Computed values

Calculations on the (001) surface plane of InWO₄ in P2₁/c, No. 14 (10.6 Å film) with MS1 (remark: doubtful: it includes the strain energy of another functional's geometry) yield a surface energy γ of 0.40 J/m2.